Computed values

At the GGA-PBEsol level, a neutral N vacancy (site 2 of 3) in ZrTi7N4 [Amm2] (24-atom cell) shows a density of states within about 0.4 eV of the Fermi level of 0.645 states/eV per atom.
At the r²SCAN level, AlCdHgPd [Pm, No. 6] shows a density of states within about 0.4 eV of the Fermi level of 0.309 states/eV per atom.